First-principles data

| compound | system | theory | remark | indium-115 quadrupolar coupling C_Q [MHz] | EFG tensor asymmetry |
|---|---|---|---|---|---|
| non-crystalline InGaZnO4 | In atom (with a share of the trapped electrons; neighbours O at 2.12, 2.16, 2.29 and 2.34 Å; nearest metal In at 2.75 Å; 3.36 Å from the defect) at interstitial H (charge -1; as a hydroxyl; nearest metals Zn at 2.4 Å, Ga at 2.4 Å, Zn at 2.5 Å, In at 2.7 Å and In at 2.8 Å) | HSE06 on r²SCAN geometries | such values missed their lab check, which had only other elements; a learned potential made the glass; metals trap two of the electrons, and in HSE06 such forms are almost never as stable as charge +1 | -285 | 0.48 |